DFT results

Q: What does DFT-r2SCAN give for CsAuHg (Pnma)?
A: The formation energy from the elements is -0.32 eV/atom.

Q: What does DFT-r2SCAN give for Lu2Tc2O7 (Fd-3m)?
A: The formation energy from the elements is -2.70 eV/atom.